At the DFT-r2SCAN level, Ag2NiGa2Te5 [#5] (temperature: 300) shows a share of the heat-carrying phonons' scattering that is by four-phonon collisions in r2SCAN at 300 K of 15 % and a free path beyond which half of the heat is carried at 300 K by the Boltzmann equation in r2SCAN of 52.9 nm.